Relaxed structures from a DFT study of Ta on Si's site at the Si core of the basal 90° Shockley partial in SiC (P63mc)

They can include metastable forms and reference structures, such as a clean host or a free molecule. Learned potentials proposed many of the starting structures, and made any amorphous part.

The defect in the dipole's cell (C448Si447Ta, charge -1), relaxed in r2SCAN:
896
Lattice="19.5304 -20.1947 -1.4829 17.7455 20.1947 1.5496 0 0 12.3107" pbc="T T T"
C 7.016 -2.982 -0.083
Si 5.339 -2.254 -0.099
C 19.115 -17.968 -0.013
Si 20.908 -17.343 -0.021
C 15.696 -15.425 0.007
C 20.989 -15.448 -0.001
Si 17.466 -14.802 0.007
Si 22.779 -14.823 0.001
C 17.503 -12.907 0.022
C 22.818 -12.916 0.024
Si 15.737 -12.28 0.024
Si 21.044 -12.283 0.024
Si 26.391 -12.307 0.045
C 10.429 -10.424 0.028
C 15.737 -10.399 0.038
C 21.054 -10.387 0.039
C 26.402 -10.389 0.048
Si 13.962 -9.785 0.038
Si 19.272 -9.758 0.041
Si 24.622 -9.739 0.045
C 8.648 -7.958 0.006
Si 10.42 -7.364 0.038
C 31.832 -5.322 0.043
Si 6.938 -4.856 -0.032
Si 28.196 -4.56 0.043
C 33.772 -2.815 0.022
C 28.191 -2.59 0.023
Si 32.009 -2.146 0.023
C 13.94 -7.905 0.052
C 19.25 -7.862 0.055
C 24.619 -7.821 0.054
C 29.982 -7.825 0.056
Si 15.694 -7.262 0.058
Si 21.021 -7.226 0.058
Si 26.405 -7.166 0.057
C 10.412 -5.513 0.061
C 15.64 -5.377 0.079
C 20.964 -5.335 0.071
C 26.391 -5.244 0.063
Si 12.137 -4.823 0.081
Si 17.386 -4.727 0.079
Si 22.732 -4.681 0.074
C 12.081 -2.937 0.126
C 17.265 -2.835 0.096
C 22.591 -2.791 0.093
Si 15.471 -2.219 0.112
Si 20.768 -2.179 0.093
Si 26.218 -2.036 0.115
C 15.238 -0.334 0.138
C 20.533 -0.3 0.104
Si 18.74 0.326 0.105
Si 24.006 0.37 0.109
Si 10.319 -2.41 0.153
C 25.772 -0.216 0.158
Si 13.416 0.278 0.189
C 9.894 -0.576 0.449
C 8.309 -0.56 1.101
Si 7.892 -2.394 1.442
C 2.941 -0.317 1.425
Si 4.764 0.294 1.373
C 4.942 2.186 1.436
Si 6.779 2.77 1.441
Si 18.252 -17.333 1.529
C 23.661 -15.467 1.536
C 18.335 -15.44 1.543
Si 14.834 -14.782 1.549
Si 20.114 -14.81 1.542
Si 7.769 -7.356 1.538
C 7.782 -5.499 1.522
C 4.446 -2.877 1.452
Si 2.724 -2.214 1.46
C 34.907 -0.291 1.535
C 29.69 -0.193 1.472
Si 36.7 0.334 1.529
Si 31.445 0.381 1.517
C 31.601 2.274 1.544
Si 33.368 2.88 1.545
C 6.822 4.68 1.495
Si 10.434 10.442 1.545
C 15.806 12.309 1.535
C 21.103 12.282 1.535
Si 17.59 12.932 1.531
Si 22.875 12.883 1.536
Si 12.252 12.976 1.535
C 17.655 14.823 1.514
C 22.913 14.761 1.514
Si 14.117 15.486 1.518
Si 19.444 15.451 1.507
C 19.569 17.349 1.479
Si 17.826 17.996 1.487
C 14.859 -12.897 1.561
C 20.155 -12.91 1.56
C 25.491 -12.94 1.576
Si 13.091 -12.281 1.563
Si 18.384 -12.283 1.563
Si 23.715 -12.289 1.568
C 13.088 -10.411 1.574
C 18.39 -10.393 1.577
C 23.728 -10.382 1.58
Si 11.312 -9.816 1.57
Si 16.612 -9.767 1.58
Si 21.943 -9.749 1.581
Si 27.294 -9.738 1.59
C 11.301 -7.952 1.578
C 16.587 -7.877 1.595
C 21.929 -7.845 1.594
C 27.301 -7.81 1.593
Si 13.052 -7.304 1.593
Si 18.349 -7.243 1.597
Si 23.708 -7.2 1.596
Si 29.088 -7.161 1.591
C 13.016 -5.429 1.616
C 18.289 -5.355 1.613
C 23.664 -5.302 1.606
C 29.104 -5.23 1.583
Si 9.543 -4.922 1.601
Si 14.748 -4.755 1.622
Si 20.047 -4.71 1.614
Si 30.94 -4.655 1.577
Si 25.448 -4.633 1.61
C 14.644 -2.862 1.65
C 19.915 -2.82 1.629
C 31.026 -2.761 1.56
C 25.344 -2.742 1.632
Si 18.11 -2.2 1.636
Si 34.693 -2.184 1.553
Si 23.474 -2.141 1.627
Si 29.234 -2.03 1.55
C 17.892 -0.315 1.646
C 23.178 -0.273 1.647
Si 21.39 0.341 1.637
C 10.504 2.086 1.645
C 15.923 2.203 1.637
C 21.233 2.233 1.616
C 26.433 2.381 1.604
Si 12.296 2.771 1.641
Si 17.687 2.84 1.622
Si 22.979 2.874 1.61
Si 28.17 3.008 1.553
C 12.232 4.674 1.599
C 17.605 4.729 1.598
C 22.914 4.76 1.592
C 28.18 4.863 1.562
Si 8.627 5.292 1.56
Si 14.016 5.334 1.595
Si 19.372 5.367 1.593
Si 24.664 5.417 1.584
Si 29.949 5.441 1.561
C 8.637 7.224 1.553
C 13.99 7.241 1.574
C 19.335 7.26 1.575
C 24.642 7.292 1.574
C 29.955 7.314 1.572
Si 12.204 7.867 1.567
Si 17.557 7.881 1.572
Si 22.87 7.889 1.573
Si 28.179 7.909 1.572
C 12.209 9.779 1.551
C 17.552 9.771 1.555
C 22.858 9.763 1.56
Si 15.779 10.408 1.551
Si 21.091 10.394 1.554
Si 26.398 10.371 1.566
C 9.558 -3.091 1.664
Si 12.862 -2.262 1.674
Si 16.087 0.31 1.667
Si 26.656 0.519 1.709
C 12.567 -0.379 1.756
Si 10.699 0.185 1.888
Si 7.493 0.207 2.75
C 5.625 -0.359 2.882
Si 6.938 -4.856 3.046
C 7.016 -2.982 2.995
Si 5.339 -2.254 2.979
Si 2.083 0.322 2.975
Si 28.829 0.533 2.963
C 7.685 2.107 2.97
C 2.249 2.215 2.995
Si 4.06 2.829 2.984
Si 5.932 5.337 3.036
C 20.297 14.806 3.05
Si 22.077 15.42 3.044
C 16.918 17.362 3.032
C 19.113 -17.968 3.065
Si 20.907 -17.343 3.057
C 15.694 -15.426 3.085
C 20.989 -15.448 3.077
Si 17.465 -14.803 3.085
Si 22.779 -14.823 3.079
C 17.502 -12.908 3.099
C 22.818 -12.916 3.102
Si 15.736 -12.281 3.103
Si 21.043 -12.283 3.102
Si 26.391 -12.308 3.122
C 10.428 -10.424 3.106
C 15.736 -10.399 3.116
C 21.054 -10.387 3.117
C 26.401 -10.389 3.126
Si 13.961 -9.786 3.116
Si 19.272 -9.759 3.119
Si 24.621 -9.739 3.123
C 8.648 -7.958 3.083
C 13.94 -7.905 3.13
C 19.25 -7.862 3.133
C 24.618 -7.822 3.132
C 29.979 -7.821 3.13
Si 10.42 -7.364 3.116
Si 15.694 -7.262 3.136
Si 21.021 -7.226 3.135
Si 26.404 -7.166 3.134
C 10.412 -5.513 3.138
C 20.964 -5.336 3.148
C 31.826 -5.318 3.116
C 26.389 -5.248 3.141
Si 22.734 -4.684 3.149
Si 28.189 -4.558 3.12
C 33.759 -2.813 3.094
C 28.18 -2.589 3.103
Si 31.989 -2.145 3.091
C 32.273 -0.264 3.063
Si 34.056 0.347 3.073
C 34.218 2.24 3.082
C 29.014 2.395 3.083
Si 9.541 2.694 3.137
Si 25.572 2.95 3.141
Si 30.769 2.934 3.084
C 9.526 4.629 3.116
C 14.928 4.712 3.139
C 20.267 4.74 3.133
C 25.544 4.82 3.125
C 30.817 4.813 3.098
Si 11.318 5.3 3.129
Si 16.703 5.355 3.133
Si 22.027 5.38 3.128
Si 27.301 5.452 3.106
C 11.31 7.223 3.107
C 16.668 7.254 3.113
C 21.993 7.267 3.113
C 27.294 7.318 3.11
Si 9.531 7.871 3.093
Si 14.884 7.874 3.11
Si 20.219 7.883 3.111
Si 25.52 7.901 3.112
C 9.539 9.793 3.082
C 14.884 9.772 3.093
C 20.209 9.767 3.095
C 25.511 9.766 3.105
Si 13.108 10.418 3.088
Si 18.441 10.403 3.091
Si 23.74 10.381 3.097
C 13.135 12.327 3.075
C 18.463 12.298 3.073
C 23.742 12.255 3.079
Si 14.928 12.945 3.072
Si 20.239 12.917 3.07
C 14.991 14.838 3.058
Si 16.791 15.465 3.051
C 15.64 -5.378 3.156
Si 12.137 -4.823 3.159
Si 17.386 -4.728 3.156
C 12.081 -2.937 3.204
C 17.263 -2.836 3.173
C 22.606 -2.794 3.162
Si 10.319 -2.41 3.231
Si 15.47 -2.219 3.189
Si 20.778 -2.181 3.164
Si 26.219 -2.051 3.163
C 15.236 -0.334 3.215
C 20.54 -0.301 3.171
C 25.802 -0.218 3.233
Si 18.745 0.325 3.177
Si 24.023 0.366 3.188
C 13.235 2.171 3.191
C 18.589 2.218 3.162
C 23.855 2.26 3.151
Si 15.008 2.82 3.172
Si 20.344 2.854 3.152
Si 13.415 0.278 3.267
C 9.894 -0.576 3.527
C 8.309 -0.56 4.179
C 4.446 -2.877 4.53
Si 7.892 -2.394 4.52
Si 2.724 -2.213 4.538
C 2.942 -0.317 4.503
C 29.652 -0.188 4.536
Si 4.765 0.294 4.45
C 4.943 2.186 4.514
Si 6.779 2.77 4.519
C 18.024 19.893 4.547
Si 18.25 -17.333 4.607
C 23.661 -15.467 4.614
C 18.333 -15.44 4.621
Si 14.831 -14.785 4.627
Si 20.113 -14.81 4.62
C 14.858 -12.899 4.639
C 20.154 -12.91 4.638
Si 13.09 -12.283 4.641
Si 18.384 -12.283 4.641
Si 23.715 -12.289 4.645
Si 11.312 -9.816 4.648
Si 7.769 -7.357 4.616
C 7.782 -5.499 4.599
C 31.02 -2.759 4.635
Si 34.692 -2.184 4.625
Si 29.225 -2.032 4.62
C 34.903 -0.291 4.612
Si 36.697 0.334 4.606
Si 31.426 0.381 4.589
C 31.595 2.272 4.62
Si 33.364 2.878 4.622
Si 28.167 3.002 4.632
C 6.821 4.68 4.573
C 28.178 4.858 4.64
Si 8.627 5.291 4.637
Si 29.947 5.438 4.639
C 8.637 7.223 4.631
C 29.954 7.312 4.65
Si 12.204 7.867 4.644
Si 17.557 7.881 4.649
Si 22.869 7.89 4.65
C 12.208 9.78 4.628
C 17.552 9.771 4.633
C 22.858 9.763 4.637
Si 10.433 10.444 4.621
Si 15.779 10.408 4.628
Si 21.091 10.394 4.631
Si 26.398 10.371 4.644
C 15.807 12.308 4.612
C 21.103 12.282 4.613
Si 17.591 12.931 4.609
Si 22.875 12.883 4.614
Si 12.25 12.978 4.611
C 17.656 14.823 4.592
C 22.913 14.761 4.591
Si 14.113 15.487 4.593
Si 19.445 15.451 4.584
C 19.57 17.348 4.556
Si 17.828 17.996 4.564
C 25.491 -12.94 4.654
C 13.088 -10.413 4.652
C 18.389 -10.393 4.655
C 23.728 -10.383 4.658
Si 16.612 -9.768 4.658
Si 21.943 -9.749 4.659
Si 27.294 -9.739 4.668
C 11.301 -7.952 4.656
C 16.587 -7.877 4.673
C 21.929 -7.845 4.672
C 27.301 -7.811 4.671
Si 13.052 -7.304 4.67
Si 18.35 -7.242 4.675
Si 23.708 -7.2 4.673
Si 29.087 -7.162 4.667
C 13.016 -5.429 4.694
C 18.29 -5.355 4.691
C 23.664 -5.303 4.685
C 29.103 -5.23 4.659
Si 9.543 -4.922 4.679
Si 14.748 -4.755 4.7
Si 20.048 -4.71 4.69
Si 30.939 -4.654 4.652
Si 25.447 -4.633 4.682
C 9.558 -3.091 4.742
C 14.644 -2.861 4.728
C 19.916 -2.819 4.701
C 25.34 -2.742 4.692
Si 18.11 -2.199 4.71
Si 23.471 -2.141 4.699
C 17.892 -0.315 4.718
C 23.166 -0.273 4.714
Si 16.087 0.31 4.742
Si 21.383 0.341 4.706
C 10.504 2.086 4.723
C 15.923 2.203 4.713
C 21.231 2.234 4.692
C 26.427 2.38 4.685
Si 12.296 2.771 4.718
Si 17.687 2.84 4.697
Si 22.976 2.876 4.685
C 12.232 4.674 4.676
C 17.605 4.729 4.674
C 22.913 4.761 4.668
Si 14.016 5.334 4.673
Si 19.372 5.367 4.668
Si 24.663 5.418 4.662
C 13.99 7.241 4.651
C 19.336 7.26 4.652
C 24.641 7.293 4.653
Si 28.179 7.909 4.651
Si 12.862 -2.262 4.752
C 12.567 -0.378 4.833
Si 26.617 0.521 4.817
Si 10.699 0.185 4.966
Si 7.493 0.207 5.827
C 5.625 -0.359 5.96
C 7.685 2.107 6.047
C 19.113 -17.969 6.142
Si 20.907 -17.344 6.134
Si 6.938 -4.856 6.124
C 7.016 -2.982 6.072
Si 5.339 -2.254 6.056
C 32.259 -0.263 6.136
Si 2.083 0.322 6.052
Si 34.048 0.348 6.148
Si 28.8 0.522 6.056
C 2.249 2.215 6.073
Si 4.06 2.829 6.062
Si 5.932 5.337 6.114
Si 14.928 12.945 6.148
Si 20.239 12.917 6.148
C 14.99 14.838 6.132
C 20.297 14.806 6.128
Si 22.077 15.42 6.122
Si 16.791 15.466 6.127
C 16.916 17.362 6.106
C 15.692 -15.428 6.163
C 20.989 -15.448 6.154
Si 17.463 -14.804 6.163
Si 22.779 -14.823 6.157
C 17.501 -12.909 6.177
C 22.818 -12.916 6.18
Si 15.735 -12.283 6.18
Si 21.043 -12.283 6.18
Si 26.391 -12.307 6.2
C 10.428 -10.426 6.184
C 15.736 -10.401 6.193
C 21.054 -10.387 6.195
C 26.402 -10.389 6.204
Si 13.961 -9.786 6.193
Si 19.272 -9.758 6.197
Si 24.622 -9.739 6.2
C 8.649 -7.959 6.161
C 13.94 -7.905 6.207
C 19.25 -7.862 6.211
C 24.619 -7.822 6.21
C 29.982 -7.826 6.204
Si 10.42 -7.364 6.194
Si 15.694 -7.262 6.214
Si 21.021 -7.225 6.212
Si 26.405 -7.167 6.211
C 10.412 -5.513 6.216
C 15.64 -5.377 6.234
C 20.964 -5.334 6.226
C 31.831 -5.321 6.188
C 26.39 -5.246 6.218
Si 12.137 -4.823 6.237
Si 17.387 -4.727 6.234
Si 22.733 -4.681 6.225
Si 28.194 -4.562 6.197
C 22.594 -2.791 6.234
C 33.767 -2.814 6.165
C 28.187 -2.591 6.186
Si 20.769 -2.179 6.238
Si 32.002 -2.147 6.159
Si 26.216 -2.043 6.213
C 20.53 -0.299 6.242
C 18.585 2.219 6.237
C 34.215 2.239 6.159
C 23.844 2.266 6.231
C 29.006 2.383 6.162
Si 9.541 2.694 6.215
Si 15.009 2.82 6.249
Si 20.338 2.856 6.226
Si 30.763 2.927 6.163
Si 25.563 2.95 6.22
C 9.526 4.629 6.194
C 14.929 4.712 6.217
C 20.265 4.742 6.209
C 25.541 4.819 6.205
C 30.813 4.807 6.176
Si 11.318 5.3 6.206
Si 16.703 5.355 6.21
Si 22.023 5.384 6.203
Si 27.3 5.447 6.186
C 11.31 7.223 6.185
C 16.669 7.253 6.191
C 21.991 7.27 6.19
C 27.294 7.314 6.189
Si 9.531 7.87 6.17
Si 14.884 7.874 6.187
Si 20.218 7.884 6.188
Si 25.52 7.901 6.19
C 9.539 9.792 6.159
C 14.884 9.772 6.17
C 20.208 9.767 6.173
C 25.512 9.765 6.183
Si 13.109 10.418 6.164
Si 18.44 10.404 6.168
Si 23.74 10.38 6.174
C 13.135 12.327 6.15
C 18.463 12.299 6.151
C 23.742 12.255 6.157
C 12.081 -2.937 6.282
C 17.265 -2.835 6.25
Si 10.319 -2.41 6.309
Si 15.472 -2.219 6.267
C 15.238 -0.334 6.292
C 25.737 -0.221 6.294
Si 13.416 0.278 6.344
Si 18.738 0.326 6.252
Si 23.982 0.373 6.259
C 13.235 2.171 6.269
C 9.894 -0.576 6.605
C 8.309 -0.56 7.257
Si 4.764 0.294 7.528
C 4.446 -2.877 7.608
Si 7.892 -2.394 7.598
Si 2.723 -2.213 7.615
C 2.941 -0.317 7.58
C 29.644 -0.192 7.631
C 4.943 2.186 7.591
Si 6.779 2.77 7.596
C 19.568 17.349 7.634
Si 17.826 17.996 7.64
C 18.023 19.892 7.624
Si 18.251 -17.333 7.684
C 23.661 -15.467 7.691
C 18.334 -15.44 7.698
Si 14.829 -14.788 7.705
Si 20.113 -14.81 7.697
C 14.856 -12.901 7.717
C 20.154 -12.91 7.715
C 25.491 -12.939 7.732
Si 13.089 -12.283 7.718
Si 18.384 -12.283 7.718
Si 23.715 -12.288 7.723
C 13.088 -10.413 7.729
C 18.39 -10.393 7.732
C 23.728 -10.381 7.736
Si 11.312 -9.816 7.725
Si 16.612 -9.768 7.735
Si 21.944 -9.749 7.736
Si 27.295 -9.738 7.746
C 11.301 -7.952 7.733
C 16.587 -7.877 7.75
C 21.93 -7.844 7.749
C 27.303 -7.809 7.749
Si 7.769 -7.357 7.694
Si 13.052 -7.304 7.748
Si 29.094 -7.169 7.74
C 7.782 -5.499 7.677
C 29.118 -5.246 7.726
Si 30.952 -4.658 7.725
C 31.061 -2.765 7.697
C 25.296 -2.746 7.723
Si 34.69 -2.184 7.703
Si 29.286 -2.047 7.69
C 34.9 -0.291 7.686
Si 36.696 0.333 7.682
Si 31.42 0.379 7.673
C 31.593 2.269 7.699
Si 33.362 2.876 7.701
Si 28.165 2.988 7.714
C 6.822 4.68 7.651
C 22.907 4.771 7.743
C 28.176 4.848 7.72
Si 8.627 5.291 7.715
Si 19.372 5.367 7.746
Si 24.661 5.418 7.742
Si 29.944 5.433 7.718
C 8.637 7.224 7.709
C 13.99 7.241 7.729
C 19.336 7.26 7.729
C 24.641 7.293 7.731
C 29.953 7.308 7.728
Si 12.204 7.867 7.722
Si 17.557 7.881 7.727
Si 22.869 7.889 7.728
Si 28.178 7.907 7.728
C 12.209 9.779 7.705
C 17.552 9.771 7.71
C 22.857 9.763 7.715
Si 10.434 10.442 7.696
Si 15.779 10.408 7.706
Si 21.091 10.394 7.709
Si 26.398 10.371 7.722
C 15.806 12.309 7.689
C 21.103 12.282 7.691
Si 17.59 12.932 7.686
Si 22.875 12.883 7.691
Si 12.252 12.976 7.686
C 17.655 14.824 7.669
C 22.913 14.761 7.669
Si 14.116 15.486 7.667
Si 19.444 15.451 7.662
Si 18.35 -7.242 7.752
Si 23.709 -7.2 7.751
C 13.017 -5.429 7.771
C 18.29 -5.354 7.769
C 23.664 -5.3 7.763
Si 9.543 -4.922 7.756
Si 14.748 -4.755 7.777
Si 20.047 -4.709 7.768
Si 25.446 -4.642 7.755
C 9.558 -3.091 7.819
C 14.644 -2.861 7.805
C 19.917 -2.817 7.78
Si 12.862 -2.262 7.83
Si 18.11 -2.198 7.789
Si 23.433 -2.126 7.774
C 17.893 -0.314 7.798
C 23.13 -0.264 7.789
Si 16.087 0.31 7.82
Si 21.359 0.347 7.78
Si 26.575 0.497 7.846
C 10.505 2.086 7.801
C 15.923 2.204 7.791
C 21.219 2.238 7.768
C 26.424 2.371 7.762
Si 12.297 2.771 7.796
Si 17.686 2.84 7.776
Si 22.96 2.892 7.76
C 12.233 4.674 7.754
C 17.606 4.729 7.752
Si 14.016 5.333 7.751
C 12.568 -0.378 7.911
Si 10.7 0.185 8.043
Si 7.493 0.207 8.905
C 5.625 -0.359 9.037
C 7.015 -2.982 9.15
Si 5.339 -2.254 9.134
Si 2.082 0.322 9.129
C 7.685 2.107 9.125
Si 4.059 2.829 9.139
C 19.114 -17.968 9.219
Si 20.907 -17.343 9.212
C 15.695 -15.426 9.24
C 20.989 -15.448 9.232
Si 17.465 -14.803 9.24
Si 22.779 -14.823 9.234
C 8.649 -7.958 9.239
Si 6.938 -4.856 9.201
C 33.767 -2.814 9.248
Si 32.003 -2.148 9.246
C 32.266 -0.264 9.215
Si 34.052 0.347 9.225
Si 28.795 0.482 9.183
C 2.249 2.215 9.15
C 34.216 2.238 9.236
C 28.996 2.36 9.244
Si 30.758 2.916 9.242
Si 5.932 5.337 9.191
Si 9.532 7.871 9.248
C 9.54 9.793 9.237
C 14.884 9.773 9.248
Si 13.108 10.418 9.242
Si 18.44 10.404 9.246
C 13.134 12.328 9.228
C 18.462 12.299 9.228
C 23.742 12.255 9.235
Si 14.927 12.945 9.226
Si 20.239 12.917 9.226
C 14.989 14.84 9.21
C 20.297 14.806 9.205
Si 22.076 15.42 9.2
Si 16.79 15.466 9.205
C 16.915 17.362 9.184
C 17.502 -12.908 9.254
C 22.818 -12.916 9.257
Si 15.736 -12.282 9.257
Si 21.044 -12.283 9.257
Si 26.391 -12.307 9.278
C 10.428 -10.425 9.261
C 15.736 -10.4 9.27
C 21.054 -10.386 9.272
C 26.402 -10.389 9.282
Si 13.962 -9.786 9.271
Si 19.272 -9.758 9.274
Si 24.624 -9.737 9.278
C 13.94 -7.905 9.285
C 19.25 -7.861 9.289
C 24.623 -7.816 9.288
C 29.981 -7.824 9.285
Si 10.42 -7.364 9.271
Si 15.694 -7.262 9.291
Si 21.021 -7.225 9.29
Si 26.412 -7.162 9.29
C 10.412 -5.513 9.294
C 15.64 -5.377 9.311
C 20.964 -5.334 9.304
C 31.831 -5.319 9.271
C 26.405 -5.222 9.296
Si 12.137 -4.823 9.314
Si 17.387 -4.727 9.311
Si 22.731 -4.681 9.304
Si 28.251 -4.581 9.275
C 17.266 -2.834 9.329
C 22.596 -2.79 9.318
C 28.385 -2.662 9.253
Si 15.472 -2.219 9.345
Si 20.767 -2.176 9.32
Ta 26.333 -1.98 9.335
C 20.53 -0.295 9.329
Si 18.738 0.327 9.334
Si 23.904 0.421 9.339
C 13.235 2.171 9.347
C 18.584 2.219 9.318
C 23.815 2.296 9.306
Si 9.542 2.695 9.292
Si 15.009 2.82 9.327
Si 20.337 2.857 9.308
Si 25.558 2.938 9.301
C 9.526 4.629 9.271
C 14.929 4.712 9.295
C 20.264 4.743 9.289
C 25.539 4.813 9.281
C 30.809 4.8 9.254
Si 11.318 5.3 9.284
Si 16.704 5.355 9.288
Si 22.023 5.384 9.284
Si 27.298 5.445 9.263
C 11.31 7.223 9.263
C 16.669 7.254 9.269
C 21.991 7.269 9.269
C 27.293 7.313 9.265
Si 14.884 7.874 9.265
Si 20.218 7.884 9.266
Si 25.519 7.901 9.267
C 20.208 9.767 9.251
C 25.511 9.765 9.261
Si 23.74 10.38 9.252
C 12.081 -2.937 9.359
Si 10.319 -2.41 9.386
C 15.239 -0.333 9.371
C 25.624 -0.099 9.379
Si 13.416 0.278 9.422
C 9.894 -0.576 9.682
C 8.309 -0.56 10.335
Si 4.764 0.294 10.605
C 4.446 -2.877 10.685
Si 7.892 -2.394 10.675
Si 2.723 -2.213 10.693
C 2.941 -0.317 10.658
C 29.681 -0.194 10.726
C 4.942 2.186 10.669
Si 6.779 2.77 10.674
C 6.822 4.68 10.728
C 17.655 14.824 10.747
C 22.913 14.761 10.747
Si 14.116 15.486 10.748
Si 19.444 15.452 10.74
C 19.568 17.349 10.711
Si 17.825 17.996 10.718
C 18.022 19.892 10.7
Si 18.252 -17.332 10.762
C 23.661 -15.467 10.769
C 18.335 -15.439 10.775
Si 14.834 -14.782 10.782
Si 20.114 -14.81 10.775
C 14.859 -12.897 10.794
C 20.155 -12.91 10.793
C 25.491 -12.939 10.809
Si 13.091 -12.281 10.796
Si 18.384 -12.283 10.796
Si 23.715 -12.288 10.8
C 13.088 -10.412 10.806
C 18.389 -10.393 10.81
C 23.728 -10.381 10.813
Si 11.312 -9.816 10.803
Si 16.612 -9.767 10.812
Si 21.944 -9.749 10.814
Si 27.295 -9.738 10.823
C 11.301 -7.952 10.811
C 16.587 -7.877 10.827
C 21.929 -7.844 10.826
C 27.304 -7.809 10.827
Si 7.769 -7.356 10.771
Si 13.052 -7.304 10.825
Si 18.35 -7.242 10.83
Si 23.709 -7.201 10.829
Si 29.094 -7.168 10.828
C 7.782 -5.499 10.755
C 13.017 -5.428 10.849
C 18.29 -5.354 10.846
C 23.663 -5.3 10.838
C 29.119 -5.244 10.826
Si 9.543 -4.922 10.834
Si 20.047 -4.709 10.847
Si 30.954 -4.659 10.815
Si 25.444 -4.643 10.848
C 31.065 -2.767 10.809
Si 34.692 -2.184 10.785
Si 29.296 -2.041 10.796
C 34.904 -0.291 10.764
Si 36.698 0.333 10.76
Si 31.44 0.379 10.758
C 31.599 2.271 10.777
C 26.433 2.369 10.836
Si 22.963 2.89 10.85
Si 33.365 2.878 10.778
Si 28.168 2.995 10.792
C 12.233 4.674 10.832
C 17.606 4.729 10.831
C 22.908 4.77 10.829
C 28.178 4.854 10.796
Si 8.627 5.292 10.792
Si 14.016 5.334 10.829
Si 19.372 5.368 10.826
Si 24.662 5.418 10.819
Si 29.946 5.436 10.796
C 8.637 7.224 10.786
C 13.99 7.241 10.807
C 19.336 7.26 10.808
C 24.641 7.293 10.808
C 29.954 7.31 10.805
Si 12.204 7.867 10.8
Si 17.557 7.881 10.805
Si 22.869 7.889 10.806
Si 28.178 7.908 10.805
C 12.209 9.779 10.783
C 17.552 9.772 10.788
C 22.857 9.763 10.793
Si 10.434 10.443 10.776
Si 15.779 10.408 10.784
Si 21.091 10.394 10.787
Si 26.398 10.371 10.799
C 15.806 12.309 10.767
C 21.103 12.282 10.768
Si 17.59 12.932 10.764
Si 22.875 12.883 10.769
Si 12.252 12.977 10.766
Si 14.748 -4.755 10.855
C 9.558 -3.091 10.897
C 14.644 -2.861 10.883
C 19.917 -2.817 10.861
C 25.283 -2.745 10.919
Si 12.862 -2.262 10.907
Si 18.11 -2.198 10.868
Si 23.429 -2.125 10.866
C 17.893 -0.314 10.879
C 23.137 -0.264 10.886
Si 16.088 0.31 10.9
Si 21.364 0.347 10.876
Si 26.637 0.493 10.946
C 10.505 2.086 10.878
C 15.923 2.204 10.87
C 21.221 2.238 10.852
Si 12.297 2.771 10.874
Si 17.686 2.84 10.856
C 12.568 -0.378 10.989
Si 10.7 0.185 11.121
Si 7.493 0.207 11.983
C 5.624 -0.359 12.115
Si 2.083 0.322 12.207
Si 28.823 0.524 12.249
C 7.685 2.107 12.203
C 2.249 2.215 12.228
Si 4.06 2.829 12.217
C 32.284 -0.264 12.297
Si 34.061 0.347 12.306
C 34.22 2.24 12.315
C 29.019 2.393 12.32
Si 30.77 2.933 12.319
C 9.526 4.629 12.349
C 30.818 4.812 12.332
Si 5.932 5.337 12.269
Si 27.301 5.45 12.338
C 11.31 7.223 12.34
C 16.668 7.254 12.347
C 21.991 7.269 12.348
C 27.294 7.316 12.343
Si 9.532 7.871 12.326
Si 14.884 7.874 12.343
Si 20.218 7.884 12.345
Si 25.52 7.901 12.344
C 9.54 9.794 12.315
C 14.884 9.773 12.326
C 20.208 9.768 12.328
C 25.511 9.766 12.338
Si 13.108 10.418 12.32
Si 18.44 10.404 12.324
Si 23.74 10.38 12.33
C 13.134 12.328 12.307
C 18.462 12.299 12.306
C 23.741 12.255 12.313
Si 14.927 12.945 12.304
Si 20.239 12.917 12.303
C 14.99 14.839 12.29
C 20.297 14.806 12.283
Si 22.076 15.42 12.277
Si 16.791 15.466 12.283
C 16.916 17.362 12.264
C 13.235 2.171 12.424
C 18.586 2.219 12.397
C 23.85 2.263 12.381
Si 9.541 2.695 12.37
Si 15.008 2.82 12.405
Si 20.339 2.856 12.39
Si 25.571 2.943 12.376
C 14.928 4.712 12.373
C 20.265 4.742 12.368
C 25.543 4.816 12.356
Si 11.318 5.3 12.362
Si 16.703 5.355 12.366
Si 22.024 5.384 12.365
C 18.023 19.892 13.779
